1. CaBi$_{2}$O$_{4}$ (space group R3m, No. 160): r2SCAN meta-GGA mean Bader basin volume V$_{Bader}$ of Ca 13.3 Å3, mean Bader basin volume V$_{Bader}$ of Bi 19.6 Å3, mean Bader basin volume V$_{Bader}$ of O 17.1 Å3
2. CdTcO$_{4}$Br (space group C2/m, No. 12): HSE06 hybrid DFT calculated direct band gap 2.86 eV, calculated band-gap energy (incl. SOC) 2.82 eV
3. NdHoH2Cl4 (space group P-6m2): r²SCAN+rVV10 hole eff. mass (ab plane) 3.5 m_0, hole effective mass along [001] 8.2 m_0
4. Hf$_{2}$CoSi$_{2}$ (space group C2/m, No. 12): r2SCAN meta-GGA d$_{NN}$(Co–Si) 2.24 angstrom, d$_{NN}$(Hf–Si) 2.66 angstrom
5. Fe$_{5}$Co$_{3}$ (space group P4/mmm, No. 123): r²SCAN+SOC magnetocrystalline anisotropy K 0.23 MJ/m³, MCA energy 0.016 meV per magnetic atom, anisotropy field B$_{a}$ 0.23 T, hardness parameter κ 0.22, theoretical maximum energy product 410 kJ/m³, net spin magnetization 2.45 T
6. Na$_{2}$PuSbS$_{4}$ (space group P2/m, No. 10): r2SCAN meta-GGA m$_{e}$* 13.00 m_0
7. rock-salt EuS: r²SCAN+rVV10 total magnetic moment per atom 3.50 Bohr magnetons per atom [experiment: saturation moment per atom 3.4 μB]
8. Ag$_{5}$Zn$_{2}$Sn (space group Immm, No. 71): r2SCAN meta-GGA real part of the dielectric function at 633 nm -23, ε$_{2}$ at 633 nm 17
9. BaGeO$_{3}$ (space group C2/c, No. 15): r2SCAN meta-GGA DOS effective mass m$_{d}$* of the conduction band 0.44 m_0, effective DOS N$_{c}$ (T = 300 K) 7.3e+18 cm⁻³, splitting between the lowest and second-lowest conduction bands 0.65 eV, m$_{h}$ 3.3 m_0, density of states effective mass of holes 4.4 m_0, effective density of states at the valence band edge at 300 K 2.3e+20 cm⁻³
10. Gd5Pt2In4 (space group Pbam), 155Gd Mössbauer spectrum: r2SCAN meta-GGA ⟨δ⟩ relative to the SmPd$_{3}$ source 0.34 mm/s
11. ordered NiGa$_{0.75}$Al$_{0.25}$ (space group R3, No. 146): r2SCAN meta-GGA reflectance (λ = 450 nm) 49 %, reflectance (λ = 550 nm) 55 %, reflectance (λ = 633 nm) 52 %, reflectance (λ = 650 nm) 50 %
12. SrAg (space group Pnma, No. 62): r2SCAN meta-GGA unscreened free-electron (Drude) plasma energy 3.47 eV, lowest bare plasma energy over all polarisations 2.88 eV, position of the lowest plasmon resonance 4.30 eV, photon-energy span of the clear window above the plasmon 0.00 eV, localized surface plasmon resonance quality factor −ε$_{1}$/ε$_{2}$ at 633 nm 0.95, solar-weighted absorptance of an optically thick sample 33 %
13. BaRuSi (space group Cmcm): HSE06 hybrid DFT calculated band gap E$_{g}$ 0.00 eV
14. Na$_{4}$Y$_{3}$NpSe$_{8}$ (space group R$\bar{3}$m, No. 166): r²SCAN+rVV10 ΔE$_{hull}$ 3 meV/atom, atomization energy per atom 4.68 eV/atom, mass per unit volume 4.99 g/cm³, ΔH$_{f}$ (incl. SOC) -1.913 eV/atom
15. C$_{10}$H$_{10}$CoN$_{4}$O$_{4}$ (space group P2$_{1}$/c, No. 14): r²SCAN+rVV10 bulk elastic modulus 36 GPa
16. CaRhAs2 (space group Cmcm): r2SCAN meta-GGA average volume per atom 20.0 A^3/atom